Simulation summary

1. amorphous In-Zn-O with In:Zn = 5:1, O atom (bonded to 3 In and 1 Zn; 2.98 Å from the defect) at an O vacancy holding two H (charge 0; as two H on metals; the missing O was bonded to 3 In; nearest metals In at 2.0 Å, In at 2.1 Å, In at 2.2 Å, In at 3.3 Å and Zn at 3.3 Å): DFT (r2SCAN) (remark: such values missed their lab check; a learned potential made the glass) nuclear quadrupole coupling constant C_Q of ¹⁷O -2.06 MHz, asymmetry parameter η of the electric field gradient tensor 0.76
2. amorphous In-Ga-O with In:Ga = 1:5, O atom (bonded to 3 Ga; 3.97 Å from the defect) at an O vacancy holding two H (charge +2; as one H on metal and a hydroxyl; the missing O was bonded to 3 Ga; nearest metals Ga at 1.9 Å, Ga at 1.9 Å, Ga at 3.1 Å, Ga at 3.8 Å and Ga at 3.9 Å): HSE06 on r2SCAN geometries (remark: such values missed their lab check; a learned potential made the glass) nuclear quadrupole coupling constant C_Q of ¹⁷O 7.09 MHz
3. amorphous In-Ga-O with In:Ga = 2:1, O atom (bonded to 3 In and 1 Ga at 1.85 to 2.28 Å), defect-free quenched configuration #6: r2SCAN with semicore states (remark: such values missed their lab check; a learned potential made the glass) nuclear quadrupole coupling constant C_Q of ¹⁷O -3.16 MHz
4. amorphous oxide with a metal composition of In:Ga:Zn = 2:1:1, O atom (bonded to 2 In and 2 Zn; 3.28 Å from the defect) at interstitial H (charge -1; as H on metal; nearest metals In at 1.8 Å, Ga at 1.9 Å, Ga at 2.7 Å, Ga at 3.2 Å and In at 3.2 Å): LAK on r2SCAN geometries (remark: such values missed their lab check; a learned potential made the glass; the structure isn't a minimum in HSE06; usually not the lowest form at this charge; includes a lasting rearrangement of the glass; the sign means little, as η is near 1) nuclear quadrupole coupling constant C_Q of ¹⁷O 2.00 MHz
5. amorphous oxide with a metal composition of In:Ga:Zn = 1:4:1, O atom (bonded to 1 In and 2 Ga; 2.93 Å from the defect) at an O vacancy (charge 0; the missing O was bonded to 1 In, 2 Ga and 1 Zn; nearest metals Ga at 1.5 Å, Zn at 1.7 Å, Ga at 2.3 Å, In at 2.3 Å and Ga at 3.5 Å): HSE06 on r2SCAN geometries (remark: such values missed their lab check; a learned potential made the glass) nuclear quadrupole coupling constant C_Q of ¹⁷O 5.93 MHz
6. amorphous oxide with a metal composition of In:Ga:Zn = 1:1:2, O atom (neighbours Zn at 1.93 Å (which has 4 O), Zn at 1.96 Å (4 O), In at 2.03 Å (5 O); 3.91 Å from the defect) at an O vacancy holding one H (charge +1; as H on metal; the missing O was bonded to 1 In and 2 Zn; nearest metals Zn at 1.9 Å, Zn at 1.9 Å, In at 2.8 Å, Ga at 3.2 Å and Ga at 3.4 Å): HSE06 on r2SCAN geometries (remark: such values missed their lab check; a learned potential made the glass) nuclear quadrupole coupling constant C_Q of ¹⁷O 5.02 MHz, asymmetry parameter η of the electric field gradient tensor 0.61
7. amorphous oxide with a metal composition of In:Ga:Zn = 3:2:1, O atom (bonded to 2 In and 2 Ga at 1.89 to 2.21 Å), defect-free quenched configuration #6: LAK on r2SCAN geometries (remark: such values missed their lab check; a learned potential made the glass) nuclear quadrupole coupling constant C_Q of ¹⁷O 2.01 MHz
8. Ga<sub>2</sub>O<sub>3</sub> with an amorphous structure, O atom (bonded to 3 Ga; 3.90 Å from the defect) at interstitial H (charge -1; as a hydroxyl; nearest metals Ga at 2.3 Å, Ga at 2.5 Å, Ga at 2.7 Å, Ga at 2.8 Å and Ga at 3.0 Å): HSE06 on r2SCAN geometries (remark: such values missed their lab check; a learned potential made the glass; metals trap two of the electrons; includes a lasting rearrangement of the glass) nuclear quadrupole coupling constant C_Q of ¹⁷O 5.86 MHz